## Sc3Hf2Ti2Ge2N10 (P-3m1)
r2SCAN+rVV10 results
V/N: 11.1 A^3/atom

## CoNiGa2 (Fm-3m)
r2SCAN+rVV10 results
V/N: 11.8 A^3/atom

## Bi2OS2 (P4/nmm)
DFT (r2SCAN) results
shear modulus G: 27 GPa
Young's modulus: 71 GPa

## Sc3Ni2Os4 (C2/m)
r2SCAN, at 300 K with vibrations results
r2SCAN volume at room temperature including vibrational effects: 15.65 A^3/atom